DFT results

Q: What does r²SCAN shifted to the HSE06 gap give for KNpF5 (space group C2/c)?
A: The energy at which direct absorption first reaches 1 per micrometre is 5.30 eV, the theoretical E_onset − E_g is 1.20 eV, the energy at which direct absorption first reaches 10 per micrometre is 7.96 eV, the α_dir(589 nm) is 0.00 per μm and the theoretical maximum power conversion efficiency of a 0.5 μm thick solar cell from direct absorption is 0.0 %.

Q: What does r2SCAN meta-GGA give for PON (space group P1)?
A: The hole effective mass m_h* at 4° from [100] is 4.3 m0, the m_h* (4° from c*) is 9.0 m0 and the hole effective mass along [010] is 45 m0.

Task: estimate the r²SCAN + spin-orbit coupling result for C17H19MnO2 (space group P-1, No. 2).
Answer: spin splitting ΔE_VB 0.00 meV, VB spin-splitting coefficient α 0.00 eV Å, SOC-induced conduction-band spin splitting 0.00 meV and CB spin-splitting coefficient α 0.00 eV Å

Task: estimate the r2SCAN meta-GGA result for Ti2MoP2 (space group P4/mbm, No. 127).
Answer: minimum Mo–P interatomic distance 2.47 Å and minimum Ti–P interatomic distance 2.50 Å

Q: What does r2SCAN meta-GGA give for BaMn2C2 (space group I4/mmm, No. 139)?
A: The Mn quadrupolar coupling constant C_Q (absolute value) is 70.5 MHz, the position of the highest-frequency peak in the manganese NQR spectrum is 21.2 MHz, the main component V_zz of the EFG tensor at C is 2.01 ×10²¹ V/m² and the asymmetry parameter of the electric field gradient at C is 0.00.

Task: estimate the r2SCAN meta-GGA result for Sc2GeTe (space group R-3m, No. 166).
Answer: average interband dielectric loss factor ε″ over the 800–2500 nm band 13

Q: What does r2SCAN meta-GGA give for Ba2Y2Zn8O13 (space group Cm, No. 8)?
A: The effective mass m_n* for electrons 21° away from [101] is 0.50 m0 and the m_e* perpendicular to that axis is 0.41 m0.

Q: What does r2SCAN meta-GGA give for BaZnGaAl2 (space group I4mm)?
A: The ρ × λ (worst axis) is 30.2 ×10⁻¹⁶ Ω m².

Task: estimate the r²SCAN+U result for CsAgPuCl6 (space group P-31c).
Answer: modulus of the Pu atomic spin moment with SO coupling 3.70 Bohr magnetons and total spin magnetic moment with spin-orbit coupling 3.86 μB per formula unit

Task: estimate the r2SCAN meta-GGA result for Y2AuGa8 (space group P4/mmm, No. 123).
Answer: incompressibility 77 GPa

Q: What does r²SCAN+rVV10 give for C12H8BrClN2O4 (space group P-1)?
A: The average volume of carbon atoms by Bader partitioning is 9.6 Å3, the average volume of hydrogen atoms by Bader partitioning is 5.3 Å3, the average volume of oxygen atoms by Bader partitioning is 17.0 Å3, the average volume of nitrogen atoms by Bader partitioning is 10.6 Å3, the average volume of bromine atoms by Bader partitioning is 35.0 Å3 and the average volume of chlorine atoms by Bader partitioning is 29.5 Å3.

Q: What does r2SCAN meta-GGA give for Ti3Cu4Ge2 (space group P-62m, No. 189)?
A: The single-crystal elastic constant C11 is 246 GPa, the single-crystal elastic constant C12 is 91.4 GPa, the single-crystal elastic constant C13 is 120 GPa, the single-crystal elastic constant C33 is 219 GPa and the single-crystal elastic constant C44 is 99.2 GPa.